Calculated properties

DFT-HSE06 run on BeMgHgSe3 [Cm, #8] finished: volume per atom = 23.7 Å³/atom
DFT-HSE06 run on PbZnSSe [P63mc] finished: volume per atom = 28.7 Å³/atom
DFT-PBEsol run on Ca3La3As2PS3 [Cm] finished: volume per atom = 25.6 Å³/atom
DFT-PBEsol run on CaMgV4O10 [Amm2, #38] finished: volume per atom = 13.3 Å³/atom
DFT-r2SCAN run on GaAlB2As4 [Ima2] finished: volume per atom = 18.2 Å³/atom
DFT-r2SCAN run on Fe6Co [R-3m, #166], at 3 GPa finished: volume per atom = 11.4 Å³/atom
DFT-PBEsol run on CdZn2S3 [P3m1] finished: volume per atom = 21.0 Å³/atom
HISS run on MgCoNi3O8 [R-3m, #166], -1.5% biaxial strain in the (11-20) plane finished: volume per atom = 9.7 Å³/atom
HSEsol run on Mg3Pd4Pb2 [P-3m1, #164] finished: volume per atom = 17.5 Å³/atom
DFT-r2SCAN run on GdLa3O [P4/mmm] finished: volume per atom = 28.3 Å³/atom
PET-OMat-S (machine-learned potential) run on ordered Fe3Al0.5Ga0.5Si2 [P6/mmm, #191] finished: volume per atom = 13.5 Å³/atom
PET-OMat-S (machine-learned potential) run on Mg2BeCd3Te6 [P3m1, #156] finished: volume per atom = 33.5 Å³/atom